DFT results

Task: estimate the r²SCAN result for BaMg4Au (space group Pmma).
Answer: bulk modulus 32 GPa

Task: estimate the r²SCAN result for ScZrFeCo (space group F-43m, cubic).
Answer: bulk modulus 113 GPa

Task: estimate the r2SCAN+rVV10 result for AgIn$_3$P$_2$Te$_2$ (space group P-4m2, tetragonal).
Answer: bulk modulus 56 GPa

Task: estimate the r²SCAN result for SrYPt$_2$ (space group P4/mmm, tetragonal).
Answer: bulk modulus 78 GPa